Computed values

At the r2SCAN+U level, K2CePuO4 (P2/m) shows a Ce-site μ_spin magnitude (incl. SOC) of 0.94 μB, a Pu-site μ_spin magnitude (incl. SOC) of 4.23 μB and a spin contribution to the total magnetic moment with SOC of 5.85 μB per formula unit.

According to r2SCAN+U, CoPa2MoO8 (I-4) has a Co-site μ_spin magnitude (incl. SOC) of 2.60 μB, a Mo-site μ_spin magnitude (incl. SOC) of 1.07 μB and a spin contribution to the total magnetic moment with SOC of 1.00 μB per formula unit.

At the r2SCAN+U level, LaFe2AmO6 (Pmn21) shows a Fe-site μ_spin magnitude (incl. SOC) of 3.91 μB, an Am-site μ_spin magnitude (incl. SOC) of 5.23 μB and a spin contribution to the total magnetic moment with SOC of 5.83 μB per formula unit.

At the r2SCAN level, Sr4Ce3PaN8 (R-3m) shows a Ce-site μ_spin magnitude (incl. SOC) of 0.29 μB and a spin contribution to the total magnetic moment with SOC of 0.92 μB per formula unit.

According to r2SCAN, Ta4WCr (P4/mmm) has a Cr-site μ_spin magnitude (incl. SOC) of 0.82 μB.

According to r2SCAN+U, CrNpF6 (C2/m) has a Cr-site μ_spin magnitude (incl. SOC) of 2.44 μB and a Np-site μ_spin magnitude (incl. SOC) of 3.31 μB.

At the r2SCAN level, Am2MoN4 (Fddd) shows an Am-site μ_spin magnitude (incl. SOC) of 5.23 μB and a spin contribution to the total magnetic moment with SOC of 11.69 μB per formula unit.

At the r2SCAN level, Bi2CuIrO8 (Cmmm) shows a Cu-site μ_spin magnitude (incl. SOC) of 0.56 μB, an Ir-site μ_spin magnitude (incl. SOC) of 0.54 μB and a spin contribution to the total magnetic moment with SOC of 1.98 μB per formula unit.

According to r2SCAN, Co4Ir3 (P-1) has a Co-site μ_spin magnitude (incl. SOC) of 2.13 μB, an Ir-site μ_spin magnitude (incl. SOC) of 0.74 μB and a spin contribution to the total magnetic moment with SOC of 10.40 μB per formula unit.

At the r2SCAN+U level, TlHgUBr6 (P-31c) shows a U-site μ_spin magnitude (incl. SOC) of 1.21 μB.

At the r2SCAN level, K2LiPu3O12 (R-3m) shows a Pu-site μ_spin magnitude (incl. SOC) of 0.95 μB and a spin contribution to the total magnetic moment with SOC of 0.97 μB per formula unit.

According to r2SCAN, Ta2VSn (Ama2) has a V-site μ_spin magnitude (incl. SOC) of 1.08 μB.

According to r2SCAN, NiIrPt2 (R3m) has a Ni-site μ_spin magnitude (incl. SOC) of 0.84 μB and a Pt-site μ_spin magnitude (incl. SOC) of 0.16 μB.

According to r2SCAN+U+rVV10, Rb2PbNiBr6 (Fm-3m) has a Ni-site μ_spin magnitude (incl. SOC) of 1.59 μB.

According to r2SCAN, Ba3BiRh2O9 (P-3m1) has a Rh-site μ_spin magnitude (incl. SOC) of 0.75 μB and a spin contribution to the total magnetic moment with SOC of 2.96 μB per formula unit.

According to r2SCAN+rVV10, TlBaPb2Cl8 (Pmmm) has a Tl-site μ_spin magnitude (incl. SOC) of 0.27 μB.

At the r2SCAN level, Na4CuPu3S8 (R-3m) shows a Cu-site μ_spin magnitude (incl. SOC) of 0.20 μB, a Pu-site μ_spin magnitude (incl. SOC) of 4.15 μB and a spin contribution to the total magnetic moment with SOC of 12.52 μB per formula unit.

At the r2SCAN level, CuMgPtO4 (Imma) shows a Cu-site μ_spin magnitude (incl. SOC) of 0.66 μB.

According to r2SCAN, Sc2FeSnSi (C2/m) has a Fe-site μ_spin magnitude (incl. SOC) of 2.17 μB.

According to r2SCAN, Ti2CrCoPt2Al2 (P-4m2) has a Ti-site μ_spin magnitude (incl. SOC) of 0.17 μB, a Cr-site μ_spin magnitude (incl. SOC) of 0.96 μB, a Co-site μ_spin magnitude (incl. SOC) of 1.59 μB and a spin contribution to the total magnetic moment with SOC of 0.99 μB per formula unit.

At the r2SCAN level, FeRuIrAl (F-43m) shows a Fe-site μ_spin magnitude (incl. SOC) of 3.30 μB, a Ru-site μ_spin magnitude (incl. SOC) of 0.53 μB, an Ir-site μ_spin magnitude (incl. SOC) of 0.37 μB and a spin contribution to the total magnetic moment with SOC of 4.11 μB per formula unit.

According to r2SCAN, MnCuSb2 (P-3m1) has a Mn-site μ_spin magnitude (incl. SOC) of 3.66 μB.

At the r2SCAN+U level, Cd2FePuO6 (R-3) shows a Fe-site μ_spin magnitude (incl. SOC) of 4.00 μB, a Pu-site μ_spin magnitude (incl. SOC) of 2.75 μB and a spin contribution to the total magnetic moment with SOC of 7.83 μB per formula unit.

According to r2SCAN, RaSrAmSbO6 (P-1) has an Am-site μ_spin magnitude (incl. SOC) of 5.16 μB and a spin contribution to the total magnetic moment with SOC of 5.83 μB per formula unit.

According to r2SCAN, CoNi4Ir2 (C2/m) has a Co-site μ_spin magnitude (incl. SOC) of 2.03 μB, a Ni-site μ_spin magnitude (incl. SOC) of 0.78 μB, an Ir-site μ_spin magnitude (incl. SOC) of 0.64 μB and a spin contribution to the total magnetic moment with SOC of 6.12 μB per formula unit.

According to r2SCAN+rVV10, Fr2Np2S5 (Cmce) has a Np-site μ_spin magnitude (incl. SOC) of 2.80 μB and a spin contribution to the total magnetic moment with SOC of 5.74 μB per formula unit.

At the r2SCAN level, EuGaSnH (P3m1) shows a Eu-site μ_spin magnitude (incl. SOC) of 6.70 μB and a spin contribution to the total magnetic moment with SOC of 6.98 μB per formula unit.

According to r2SCAN, Fe2Co3Pt4 (C2/m) has a Fe-site μ_spin magnitude (incl. SOC) of 3.31 μB, a Co-site μ_spin magnitude (incl. SOC) of 2.08 μB, a Pt-site μ_spin magnitude (incl. SOC) of 0.38 μB and a spin contribution to the total magnetic moment with SOC of 13.71 μB per formula unit.

According to r2SCAN+rVV10, Cs2TaI2Br4 (I4/mmm) has a Ta-site μ_spin magnitude (incl. SOC) of 0.60 μB and a spin contribution to the total magnetic moment with SOC of 0.98 μB per formula unit.

According to r2SCAN+rVV10, Rb2NpPuS4 (P2/m) has a Np-site μ_spin magnitude (incl. SOC) of 3.48 μB, a Pu-site μ_spin magnitude (incl. SOC) of 4.62 μB and a spin contribution to the total magnetic moment with SOC of 8.72 μB per formula unit.

According to r2SCAN+U, RaSrCu3AmO7 (Pmm2) has an Am-site μ_spin magnitude (incl. SOC) of 4.88 μB and a spin contribution to the total magnetic moment with SOC of 0.24 μB per formula unit.

According to r2SCAN+U, Li2WSi2O7 (P-1) has a W-site μ_spin magnitude (incl. SOC) of 0.91 μB.